Simulation summary

TaRu2Al [P4/mmm, #123], under +1.8% shear between [100] and [001] by PBEsol => electronic DOS in a window of about ±0.2 eV centered on the Fermi energy 0.241 states/eV per atom, average band velocity magnitude at EF 4.525 10⁵ m/s
LuIn2Ge [P4/mmm, #123] by LDA (VWN) => calculated energy band gap 0.00 eV
ZrHfSiN [R3m, #160] by PET-MAD-S 1.6 (machine-learned potential) => GH 85.85 GPa, Hill-averaged Young's modulus 219.2 GPa, c11 261.0 GPa, c12 96.15 GPa, c13 110.0 GPa, c33 328.9 GPa
2H-SiC, starting from the wurtzite structure by LDA => GH 189.7 GPa, Hill-averaged Young's modulus 445.8 GPa, c11 517.6 GPa, c12 113.7 GPa, c13 58.14 GPa; vs experiment: SiC (α (4H reflection used), P63mc): Young's modulus = 399.9 GPa (ceramic, hot isostatically pressed, ground lengthwise, mechanical bending); SiC (α, P63mc): shear modulus = 200 GPa
HgAs2O6 [P-31m, #162], +2.25% biaxial strain in (0001), no Poisson relaxation by PBEsol => lowest q = 0 optical phonon frequency ν_opt (minus sign if imaginary) 85.90 1/cm
Ga5P3As2 [R3m] by GFN1-xTB (tight binding) (remark: without LO-TO splitting) => highest phonon wavenumber at q = 0 (without LO–TO splitting) 336 1/cm
BaCaTi2O6 [Fm-3m, #225] by PBEsol => cell volume per atom 12.1 Å³ per atom
In2SeS [P-3m1, #164] by revPBE+D3(BJ) => GH 18.09 GPa, Hill-averaged Young's modulus 46.43 GPa, c11 67.27 GPa, c12 24.85 GPa, c13 20.00 GPa